Calculated properties

* Cu$_3$Sb$_4$Sm$_3$ (I$\bar{4}$3d), T = 300 K: DFT (r2SCAN) lattice contribution to the thermal conductivity 2.3 W/m-K, k$_L$ (no isotope scattering) 2.5 W/m-K, phonon thermal conductivity for a grain size of 100 nm 1.7 W/m-K, thermal diffusivity α (lattice only) 1.3 mm²/s, isochoric heat capacity Cv 1.78 MJ/(m³ K), heat-capacity-weighted anharmonic linewidth-to-frequency ratio in percent 1.1
* CuFe$_4$NiO$_8$ (C2/m), T = 600 K: r²SCAN+U lattice contribution to the thermal conductivity 9.2 W/m-K, k$_L$ (no isotope scattering) 9.2 W/m-K, phonon thermal conductivity for a grain size of 100 nm 5.8 W/m-K, thermal diffusivity α (lattice only) 2.5 mm²/s, isochoric heat capacity Cv 3.68 MJ/(m³ K), heat-capacity-weighted anharmonic linewidth-to-frequency ratio in percent 3.4
* CdGaON (Pca21), at 600 K: DFT (r2SCAN) lattice contribution to the thermal conductivity 6.3 W/m-K, k$_L$ (no isotope scattering) 6.4 W/m-K, phonon thermal conductivity for a grain size of 100 nm 4.0 W/m-K, thermal diffusivity α (lattice only) 2.2 mm²/s, isochoric heat capacity Cv 2.87 MJ/(m³ K), heat-capacity-weighted anharmonic linewidth-to-frequency ratio in percent 2.2
* GeMnO$_5$Pr (P$\bar{1}$), T = 600 K: r²SCAN+U lattice contribution to the thermal conductivity 2.7 W/m-K, k$_L$ (no isotope scattering) 2.7 W/m-K, phonon thermal conductivity for a grain size of 100 nm 2.2 W/m-K, thermal diffusivity α (lattice only) 0.89 mm²/s, isochoric heat capacity Cv 3.04 MJ/(m³ K), heat-capacity-weighted anharmonic linewidth-to-frequency ratio in percent 4.2